First-principles data

According to r2SCAN-L, orthorhombic ordered NbW$_{0.5}$Mo$_{4.5}$ in Immm (remark: doubtful: it includes the strain energy of another functional's geometry) has an alloy formation enthalpy from the Immm parent compounds NbMo$_3$ and WMo$_3$ of -3.255 meV atom⁻¹.